Formula, System, Functional, Remark, ¹⁷O quadrupolar coupling constant C_Q [MHz]
"a-InGaZnO4 (low density, 5.53 g/cc)", "O atom (bonded to 2 In, 1 Ga and 1 Zn at 1.92 to 2.29 Å), no defects, quench #2", r2SCAN with semicore states, such values missed their lab check; a learned potential made the glass, -1.99